Calculated properties

When YbZnPb (P6_3mc, no. 186) is calculated with r2SCAN meta-GGA, the states at the Fermi level per eV per atom of its element (Yb 5d) is 0.21, the states at the Fermi level per eV per atom of its element (Yb 4f) is 0.31, the states at the Fermi level per eV per atom of its element (Zn 3d) is 0.004, the states at the Fermi level per eV per atom of its element (Pb 6s) is 0.008 and the states at the Fermi level per eV per atom of its element (Pb 6p) is 0.12.
When La8Ge3Sb3 (C2, no. 5) is calculated with r2SCAN+rVV10, the states at the Fermi level per eV per atom of its element (La 5d) is 1.26, the states at the Fermi level per eV per atom of its element (La 4f) is 0.11, the states at the Fermi level per eV per atom of its element (Ge 4s) is 0.010, the states at the Fermi level per eV per atom of its element (Ge 4p) is 0.17, the states at the Fermi level per eV per atom of its element (Sb 5s) is 0.009 and the states at the Fermi level per eV per atom of its element (Sb 5p) is 0.11.
When ScZrPd2 (Cmcm, no. 63) is calculated with r2SCAN meta-GGA, the states at the Fermi level per eV per atom of its element (Sc 3d) is 0.66, the states at the Fermi level per eV per atom of its element (Zr 4d) is 1.12 and the states at the Fermi level per eV per atom of its element (Pd 4d) is 0.23.
When LaPdCuIn (R3m, no. 160) is calculated with r2SCAN meta-GGA, the states at the Fermi level per eV per atom of its element (La 5d) is 1.26, the states at the Fermi level per eV per atom of its element (La 4f) is 0.096, the states at the Fermi level per eV per atom of its element (Pd 4d) is 0.30, the states at the Fermi level per eV per atom of its element (Cu 3d) is 0.18, the states at the Fermi level per eV per atom of its element (In 5s) is 0.033 and the states at the Fermi level per eV per atom of its element (In 5p) is 0.98.
When W2RhPt2 (C2/m) is calculated with r2SCAN meta-GGA, the states at the Fermi level per eV per atom of its element (W 5d) is 0.81, the states at the Fermi level per eV per atom of its element (Rh 4d) is 0.83 and the states at the Fermi level per eV per atom of its element (Pt 5d) is 0.33.
When SrSn8 (I4/mmm, no. 139) is calculated with r2SCAN meta-GGA, the states at the Fermi level per eV per atom of its element (Sr 4d) is 0.46, the states at the Fermi level per eV per atom of its element (Sn 5s) is 0.071 and the states at the Fermi level per eV per atom of its element (Sn 5p) is 0.47.
We ran r2SCAN meta-GGA on MgIrCuAl (F-43m) and found that its states at the Fermi level per eV per atom of its element (Ir 5d) is 0.48, its states at the Fermi level per eV per atom of its element (Cu 3d) is 0.099 and its states at the Fermi level per eV per atom of its element (Al 3p) is 0.38.
When V2WRu (P4/mmm, no. 123) is calculated with r2SCAN meta-GGA, the states at the Fermi level per eV per atom of its element (V 3d) is 0.48, the states at the Fermi level per eV per atom of its element (W 5d) is 0.24 and the states at the Fermi level per eV per atom of its element (Ru 4d) is 0.25.
We ran r2SCAN meta-GGA on SrAu3Ga2 (C2/m) and found that its states at the Fermi level per eV per atom of its element (Sr 4d) is 0.35, its states at the Fermi level per eV per atom of its element (Au 5d) is 0.091, its states at the Fermi level per eV per atom of its element (Ga 4s) is 0.060 and its states at the Fermi level per eV per atom of its element (Ga 4p) is 0.53.
We ran r2SCAN meta-GGA on Cr2Pd8As (Immm) and found that its states at the Fermi level per eV per atom of its element (Cr 3d) is 1.37, its states at the Fermi level per eV per atom of its element (Pd 4d) is 0.36, its states at the Fermi level per eV per atom of its element (As 4s) is 0.075 and its states at the Fermi level per eV per atom of its element (As 4p) is 0.26.
We ran r2SCAN meta-GGA on Dy4NiGa12 (Im-3m, no. 229) and found that its states at the Fermi level per eV per atom of its element (Dy 5d) is 0.20, its states at the Fermi level per eV per atom of its element (Ni 3d) is 0.17, its states at the Fermi level per eV per atom of its element (Ga 4s) is 0.049 and its states at the Fermi level per eV per atom of its element (Ga 4p) is 0.10.
We ran r2SCAN meta-GGA on LaRhSi2 (Cmcm, no. 63) and found that its states at the Fermi level per eV per atom of its element (La 5d) is 0.61, its states at the Fermi level per eV per atom of its element (La 4f) is 0.078, its states at the Fermi level per eV per atom of its element (Rh 4d) is 0.41 and its states at the Fermi level per eV per atom of its element (Si 3p) is 0.32.
When BaMgAu2In (I-4m2, no. 119) is calculated with r2SCAN meta-GGA, the states at the Fermi level per eV per atom of its element (Ba 5d) is 0.77, the states at the Fermi level per eV per atom of its element (Au 5d) is 0.079, the states at the Fermi level per eV per atom of its element (In 5s) is 0.078 and the states at the Fermi level per eV per atom of its element (In 5p) is 0.90.
We ran r2SCAN+rVV10 on Ag3SnTe4 (I-42m, no. 121) and found that its states at the Fermi level per eV per atom of its element (Ag 4d) is 0.24, its states at the Fermi level per eV per atom of its element (Sn 5s) is 0.011, its states at the Fermi level per eV per atom of its element (Sn 5p) is 0.050, its states at the Fermi level per eV per atom of its element (Te 5s) is 0.006 and its states at the Fermi level per eV per atom of its element (Te 5p) is 0.80.
When YRh2Si2 (I4/mmm) is calculated with r2SCAN meta-GGA, the states at the Fermi level per eV per atom of its element (Y 4d) is 0.69, the states at the Fermi level per eV per atom of its element (Rh 4d) is 0.41 and the states at the Fermi level per eV per atom of its element (Si 3p) is 0.25.
When YCu2F6 (C2/m, no. 12) is calculated with r2SCAN+U, the states at the Fermi level per eV per atom of its element (Y 4d) is 0.025, the states at the Fermi level per eV per atom of its element (Cu 3d) is 1.57 and the states at the Fermi level per eV per atom of its element (F 2p) is 0.089.
We ran r2SCAN meta-GGA on Mg3Zn4Ga2 (C2/m) and found that its states at the Fermi level per eV per atom of its element (Zn 3d) is 0.008, its states at the Fermi level per eV per atom of its element (Ga 4s) is 0.037 and its states at the Fermi level per eV per atom of its element (Ga 4p) is 0.52.
We ran r2SCAN meta-GGA on Y2AlGe3 (Pnma) and found that its states at the Fermi level per eV per atom of its element (Y 4d) is 0.53, its states at the Fermi level per eV per atom of its element (Al 3p) is 0.13, its states at the Fermi level per eV per atom of its element (Ge 4s) is 0.027 and its states at the Fermi level per eV per atom of its element (Ge 4p) is 0.23.
When SrAlCr2O8 (Cm) is calculated with r2SCAN+U, the states at the Fermi level per eV per atom of its element (Sr 4d) is 0.043, the states at the Fermi level per eV per atom of its element (Al 3p) is 0.043, the states at the Fermi level per eV per atom of its element (Cr 3d) is 1.26 and the states at the Fermi level per eV per atom of its element (O 2p) is 0.26.
When Sc2MgPd4Ga (R-3m, no. 166) is calculated with r2SCAN meta-GGA, the states at the Fermi level per eV per atom of its element (Sc 3d) is 0.72, the states at the Fermi level per eV per atom of its element (Pd 4d) is 0.22, the states at the Fermi level per eV per atom of its element (Ga 4s) is 0.053 and the states at the Fermi level per eV per atom of its element (Ga 4p) is 0.68.
When BiAuSe (P3m1, no. 156) is calculated with r2SCAN+rVV10, the states at the Fermi level per eV per atom of its element (Bi 6s) is 0.024, the states at the Fermi level per eV per atom of its element (Bi 6p) is 0.42, the states at the Fermi level per eV per atom of its element (Au 5d) is 0.081 and the states at the Fermi level per eV per atom of its element (Se 4p) is 0.21.
When YVB4 (P6/mmm, no. 191) is calculated with r2SCAN meta-GGA, the states at the Fermi level per eV per atom of its element (Y 4d) is 0.24, the states at the Fermi level per eV per atom of its element (V 3d) is 0.71 and the states at the Fermi level per eV per atom of its element (B 2p) is 0.071.
When TaV5Mo2 (I4/mmm) is calculated with r2SCAN meta-GGA, the states at the Fermi level per eV per atom of its element (Ta 5d) is 0.64, the states at the Fermi level per eV per atom of its element (V 3d) is 1.06 and the states at the Fermi level per eV per atom of its element (Mo 4d) is 0.50.
We ran r2SCAN+U on SFRO (C2/m, no. 12) and found that its states at the Fermi level per eV per atom of its element (Sr 4d) is 0.036, its states at the Fermi level per eV per atom of its element (Fe 3d) is 0.11, its states at the Fermi level per eV per atom of its element (Re 5d) is 1.13 and its states at the Fermi level per eV per atom of its element (O 2p) is 0.13.